{"formula": "ClLiO₂", "case": "two-dimensional structure", "xc": "DFT-HSE06", "electron affinity [eV]": 0.72}
{"formula": "MnFe2F8", "sg": "I-42m", "xc": "BEEF-vdW", "remark": "not the ground state; doubtful: the gap is so narrow that the bands may be crossed or inverted", "theoretical band gap [eV]": 0.05}